1. the aqueous cleavage of the Si-H bond of Si(SiH3)F2-H (a cluster model of silicon) by water (helped by H3PO4), 3 further explicit waters, etchant at 1 mol/L, associative path: r2SCAN-D4/SMD//B3LYP-D4 (remark: this method missed its lab check) free energy of activation ΔG_act (25 °C, max. rise from reactants or any prior minimum) 45.4 kJ/mol, decadic logarithm of the Eyring–Polanyi rate per bond in s⁻¹ at 25 °C with etchant at 1 mol dm⁻³ 4.8